* C12H12Cu2N2O10 (P-1): r²SCAN+rVV10 shifted to the HSE06 gap theoretical blueshift of the absorption onset from the bandgap 0.40 eV, E_onset (direct absorption, α = 10/μm) 2.98 eV, α_direct at λ = 589 nm 0.00 per μm, ideal solar cell efficiency η (thickness L = 0.5 μm, direct absorption) 6.3 %
* CsRbAuF6 (Cm): r²SCAN shifted to the HSE06 gap theoretical blueshift of the absorption onset from the bandgap 0.04 eV, E_onset (direct absorption, α = 10/μm) 4.67 eV, α_direct at λ = 589 nm 0.00 per μm, ideal solar cell efficiency η (thickness L = 0.5 μm, direct absorption) 4.4 %
* BaSrBiInO6 (P4_2/nnm): r²SCAN shifted to the HSE06 gap theoretical blueshift of the absorption onset from the bandgap 0.51 eV, E_onset (direct absorption, α = 10/μm) 2.75 eV, α_direct at λ = 589 nm 0.059 per μm, ideal solar cell efficiency η (thickness L = 0.5 μm, direct absorption) 13.6 %
* Ba2Cu2ZrSe5 (C2/m): r²SCAN+rVV10 shifted to the HSE06 gap theoretical blueshift of the absorption onset from the bandgap 0.28 eV, E_onset (direct absorption, α = 10/μm) 2.23 eV, α_direct at λ = 589 nm 5.2 per μm, ideal solar cell efficiency η (thickness L = 0.5 μm, direct absorption) 16.6 %
* AgAl2Te3Br (Cm): r²SCAN+rVV10 shifted to the HSE06 gap theoretical blueshift of the absorption onset from the bandgap 0.35 eV, E_onset (direct absorption, α = 10/μm) 3.57 eV, α_direct at λ = 589 nm 0.00 per μm, ideal solar cell efficiency η (thickness L = 0.5 μm, direct absorption) 12.8 %
* CsRb4CuSb2 (R-3m): r²SCAN+rVV10 shifted to the HSE06 gap theoretical blueshift of the absorption onset from the bandgap 0.44 eV, E_onset (direct absorption, α = 10/μm) 2.29 eV, α_direct at λ = 589 nm 2.4 per μm, ideal solar cell efficiency η (thickness L = 0.5 μm, direct absorption) 17.3 %
* SrLaAgS3 (Pnma): r²SCAN+rVV10 shifted to the HSE06 gap theoretical blueshift of the absorption onset from the bandgap 0.42 eV, E_onset (direct absorption, α = 10/μm) 3.81 eV, α_direct at λ = 589 nm 0.00 per μm, ideal solar cell efficiency η (thickness L = 0.5 μm, direct absorption) 3.6 %
* KTcH2Br8 (P-1): r²SCAN+rVV10 shifted to the HSE06 gap theoretical blueshift of the absorption onset from the bandgap 0.02 eV, E_onset (direct absorption, α = 10/μm) 2.54 eV, α_direct at λ = 589 nm 1.8 per μm, ideal solar cell efficiency η (thickness L = 0.5 μm, direct absorption) 28.1 %